Formula & Symmetry & Theory & Remark & Calculated energy gap [eV] \\
\hline
potassium copper oxide KCu2O2 & I41/amd & DFT (r2SCAN) & - & 0.00 \\
ordered Mg0.5Cd0.5Te0.25Se0.75 & C2 & an optimally tuned hybrid with spin-orbit coupling & - & 3.00 \\
magnesium zinc beryllium fluoride MgZnBeF6 & Pna21 & hybrid DFT (HSE06) & - & 7.55 \\
Li2BiAsS4 & P21 & hybrid DFT (HSE06) & - & 2.30 \\
YSiTe3 & P-31m & DD-r2SCANH with spin-orbit coupling & - & 1.07 \\
Sc2SbSe & Pmmn & DFT (r2SCAN) & - & 0.00 \\
magnesium indium nitride Mg3In4N6 & P-3m1 & DFT (r2SCAN) & - & 0.00 \\
gadolinium magnesium nitride GdMg3N3 & P63/mmc & DFT (r2SCAN) & - & 1.82 \\
mercury tungsten selenide HgWSe2 & P63/mmc & HSE06 with spin-orbit coupling & - & 0.55 \\
Tb3H5Se2 & P63/mmc & hybrid DFT (HSE06) & 4f levels left out & 1.68 \\
potassium indium telluride KInTe2 & R-3m & hybrid DFT (HSE06) & - & 0.95 \\
ZnAl2SiN4 & I-4 & DFT (r2SCAN) & - & 3.94 \\
MoIn26SnP26 & F-43m & r2SCANh & - & 0.60 \\
W3SeS5 & Cc & evGW0 & - & 1.60 \\
NaCa3SiS3 & Pban & DFT (r2SCAN) & - & 0.90 \\
KSrSiTe3 & Cmce & hybrid DFT (HSE06) & - & 2.66 \\